crystal; system; method; remark; log10 of the net rate per site in s⁻¹, ignoring competing reactions (150 °C); log10 of the net rate per site in s⁻¹, ignoring competing reactions (250 °C); log10 of the net rate per site in s⁻¹, ignoring competing reactions (350 °C); log10 of the net rate per site in s⁻¹, ignoring competing reactions (450 °C)
methylated amorphous SiO₂ with 2.8 × 10¹⁴ Si-CH₃/cm² and 1.4 × 10¹⁴ OH/cm² (SiOCH model); reaction O-H* + SiMe3(OMe) → O-SiMe3* + MeOH (SiMe3(OMe) = methoxytrimethylsilane), surface cell area 1.45 nm², p = 10 Pa; transition-state theory on ωB97M-V//r2SCAN+rVV10; "r2SCAN+rVV10 missed its lab check on sticking probabilities; one patch of a glass that a learned potential made; the slab may have a lower form"; -9.3; -8.0; -7.1; -6.4